- Y4Ir2AgAuC2 [No. 139]: r2SCAN+SOC mean density of states in a window of roughly ±0.4 eV centred on E_F 0.319 states/eV per atom
- Ti4Al3 [No. 191]: PET-MAD-S 1.6 (machine-learned potential) polycrystalline shear modulus in the Voigt-Reuss-Hill approximation 83.28 GPa, Young's modulus E in the Hill approximation 198.7 GPa, elastic tensor component C11 218.7 GPa, elastic tensor component C12 45.28 GPa, elastic tensor component C13 57.99 GPa, elastic tensor component C33 209.9 GPa